Calculated properties

ordered MgAl1.5Ga0.5O4 [R-3m] by PBEsol → mean high-frequency relative permittivity 3.274, long-wavelength refractive index n_∞ averaged over polarisation directions 1.810, optical anisotropy Δn (n_e − n_o) 0.036
NiCo2PtGe2 [Pmm2] by r2SCAN (remark: doubtful) → highest zone-center phonon frequency of the computed cell 309.1 cm-1, formation energy referenced to the P4mm phases of PtNi3Ge2 and PtCo3Ge2 9.180 meV atom⁻¹
Nb2Hf2N3 [Imm2] by PBEsol → wavenumber of the lowest-lying optical phonon at the Brillouin zone centre (negative if imaginary) 129.3 cm-1, electron-phonon coupling strength λ 0.577, mean free path of electrons at 300 K 3.982 nm
CoAs2 [P21/c] by vdW-DF-cx (remark: doubtful: the gap is so narrow that the bands may be crossed or inverted) → calculated smallest direct gap 0.236 eV; vs measured: band gap = 0.35 eV (thermal gap, approximate)
ordered MgSn0.5Si0.5As2 [I-4], in the Cd2SnSiAs4 lattice by HISS → calculated energy band gap 2.21 eV
InCdPSe [R3m] by mBJ → hole effective mass (harmonic mean over directions) 0.290 m0
SbSe2S3F [P1] by evGW0@r2SCAN → calculated smallest direct gap 1.979 eV
ordered Sn0.25Ge0.625Si0.125 [P3m1] by r2SCAN → wavenumber of the lowest-lying optical phonon at the Brillouin zone centre (negative if imaginary) 44.02 cm-1
AgAu [P-6m2] by rev-vdW-DF2 → density of electronic states g(E) within roughly 0.2 eV on either side of the Fermi level 0.244 states/eV per atom, mean magnitude of the group velocity on the Fermi surface 11.96 10⁵ m/s
MgAg2TiS4 [I-4] by MACE-MPA-0 (machine-learned potential) → formation energy per atom -0.84 eV atom⁻¹
Al4CdN4Te [R3m] by HSE06 → average volume per atom 14.4 Å³ per atom
CaMgHfZrN4 [P2/m] by PET-OMat-S (machine-learned potential) → compression modulus 169 GPa
Pd2YP2 [P4/mmm] by HSE06 → compression modulus 131 GPa
ε1-Cu3Ge, -0.75% equibiaxial strain in (001) by PBEsol → average volume per atom 12.1 Å³ per atom
LaCoP [I41md], on the lattice of LaRhP by PBEsol → density of electronic states g(E) within roughly 0.2 eV on either side of the Fermi level 1.010 states/eV per atom, spin polarization near E_F -17.77 %, max. atomic spin moment m_s 0.255 μB
BeCsP [P63/mmc] by HSE06 → calculated smallest direct gap 1.359 eV